Crystal, Symmetry, Case, Functional, Remark, Result
TiSTe, P63mc, -, r2SCAN+rVV10, -, density of states within about 0.2 eV of the Fermi energy 0.422 states/eV per atom; Voigt–Reuss–Hill shear modulus 20.46 GPa; polycrystalline Young's modulus (Hill) 50.83 GPa; C11 100.4 GPa; C12 26.30 GPa; C13 9.91 GPa
NiCuIn4, P4/mmm, at 6 GPa, TM, -, density of states within about 0.2 eV of the Fermi energy 0.326 states/eV per atom
InAlO3, Pm-3m, on the lattice of LaAlO3, MS2, -, density of states within about 0.2 eV of the Fermi energy 0.305 states/eV per atom
Ag2CuSiS4, I-4, -, r2SCAN+SOC, -, density of states within about 0.2 eV of the Fermi energy 0.781 states/eV per atom
AgCu2I4, P-42m, +2.4% biaxial strain in the (001) plane, GGA-PBEsol, "doubtful: the average over energy may be far from the value at the Fermi level itself, and can even change the other way", density of states within about 0.2 eV of the Fermi energy 0.719 states/eV per atom
TiZn3, P63/mmc, on the lattice of ZrZn3, MS2, -, density of states within about 0.2 eV of the Fermi energy 0.579 states/eV per atom
Ti2Rh2Co3Ni, Fmmm, -1.2% uniaxial strain along [001], r2SCAN meta-GGA, -, density of states within about 0.2 eV of the Fermi energy 0.903 states/eV per atom; energy relative to the unstrained structure 1.271 meV atom⁻¹; axial stress under uniaxial loading (tensile positive) -2.849 GPa
LiCo2Si, Fm-3m, -, r2SCAN-L, -, density of states within about 0.2 eV of the Fermi energy 0.457 states/eV per atom; average Fermi velocity 4.639 10⁵ m/s
AgCu2Al, Ama2, on the lattice of AgCu2Sn, SCAN, -, density of states within about 0.2 eV of the Fermi energy 0.347 states/eV per atom
W5Cu, Cmmm, -, DFT-LDA, -, density of states within about 0.2 eV of the Fermi energy 0.816 states/eV per atom
La2NiZn, Amm2, +1.5% biaxial strain in the (001) plane, GGA-PBEsol, -, density of states within about 0.2 eV of the Fermi energy 1.037 states/eV per atom; average Fermi velocity 2.332 10⁵ m/s; energy relative to the unstrained structure 1.725 meV atom⁻¹; mean in-plane normal stress in the tension-positive convention 0.862 GPa
Li2AuIn, F-43m, -, AM05, -, "density of states within about 0.2 eV of the Fermi energy 0.302 states/eV per atom; average Fermi velocity 10.75 10⁵ m/s; direction-averaged Drude plasma frequency 7.474 eV; product of resistivity and electron mean free path, averaged over directions 9.809 10⁻¹⁶ Ω m²"